Computed values

At the transition-state theory on HSE06-D3(BJ)//r2SCAN+rVV10 level, the reaction [C4H12NSi]* + CoCp(CO)2 → [C4H12NSi]Co(C5H5)(CO)* + CO (CoCp(CO)2 = dicarbonyl(cyclopentadienyl)cobalt) at a full inhibitor layer of bis(dimethylamino)dimethylsilane (bound by SiMe2(NMe2)2 + H* → SiC4H12N* + C2H7N; 2.1 per nm²) on amorphous SiO2 film surface with an areal OH density of 4.1/nm² (1.45 nm² surface unit cell, gas-phase pressure of 10 Pa) (remark: not checked against measurements; its electronic state is in doubt; one patch of a glass that a learned potential made; the slab has a lower form; with estimated vibrations) shows a Arrhenius activation energy of the reaction from the adsorbed state (250 °C) of 2.03 eV, a log10 of the rate constant of the reaction from the adsorbed state in s⁻¹ (250 °C) of -6.8, a log10 of the reverse rate constant in s⁻¹ (250 °C) of 11.3 and a log10 of the reaction probability per collision (250 °C) of -18.7.